With ωB97X-D3(BJ), we obtain for gaseous MgI(OH) (name: hydroxoiodomagnesium) a ZPE of 0.356 eV, a lowest harmonic vibrational frequency of 114 cm-1 and a maximum harmonic vibrational wavenumber of 4086 cm-1.

With ωB97X-D3(BJ), we obtain for gaseous SbBr3 (name: antimony tribromide) a ZPE of 0.067 eV.

With ωB97X-D3(BJ), we obtain for gaseous AlMe3⁺ (doublet, cation of: trimethylaluminium (TMA)) a ZPE of 2.848 eV.

Calculations on gaseous α-terpinene⁺ (doublet, cation of: 1-isopropyl-4-methyl-1,3-cyclohexadiene) with ωB97X-D3(BJ) yield a ZPE of 6.430 eV.

Calculations on gaseous FNO⁻ (doublet, much stretched, anion of: nitrosyl fluoride) with ωB97X-D3(BJ) yield a ZPE of 0.151 eV.

Calculations on gaseous ZrBr2 (name: zirconium dibromide) with ωB97X-D3(BJ) yield a ZPE of 0.037 eV.

With ωB97X-D3(BJ), we obtain for gaseous YCl2(SMe)⁺ (doublet, cation of: dichloro(methanethiolato)yttrium) a ZPE of 1.099 eV, a lowest harmonic vibrational frequency of 36 cm-1 and a maximum harmonic vibrational wavenumber of 3203 cm-1.

With ωB97X-D3(BJ), we obtain for gaseous CuCp(C2Me2) (name: (2-butyne)(cyclopentadienyl)copper) a ZPE of 4.622 eV.

With ωB97X-D3(BJ), we obtain for gaseous AsI2⁻ (singlet, anion of: arsenic diiodide) (remark: a ground state's spin is unsure) a ZPE of 0.033 eV.

With ωB97X-D3(BJ), we obtain for gaseous TiF2(NMe2)2⁺ (doublet, cation of: bis(dimethylamido)difluorotitanium) a ZPE of 4.571 eV.

With ωB97X-D3(BJ), we obtain for gaseous CH3CO (name: acetyl radical) a ZPE of 1.185 eV, a lowest harmonic vibrational frequency of 98 cm-1 and a maximum harmonic vibrational wavenumber of 3164 cm-1.

With ωB97X-D3(BJ), we obtain for gaseous TaEtCl4⁺ (doublet, cation of: tetrachloro(ethyl)tantalum) a ZPE of 1.881 eV.

Calculations on gaseous CoCp⁺ (quartet, cation of: (cyclopentadienyl)cobalt) with ωB97X-D3(BJ) yield a ZPE of 2.284 eV.

Calculations on gaseous AsOBr⁻ (doublet, anion of: bromooxoarsenic) with ωB97X-D3(BJ) yield a ZPE of 0.082 eV.

With ωB97X-D3(BJ), we obtain for gaseous RuOF4 (name: tetrafluorooxoruthenium) a ZPE of 0.370 eV, a lowest harmonic vibrational frequency of 100 cm-1 and a maximum harmonic vibrational wavenumber of 1201 cm-1.

Calculations on gaseous TeHMe (name: hydrido(methyl)tellurium) with ωB97X-D3(BJ) yield a ZPE of 1.183 eV, a lowest harmonic vibrational frequency of 162 cm-1 and a maximum harmonic vibrational wavenumber of 3207 cm-1.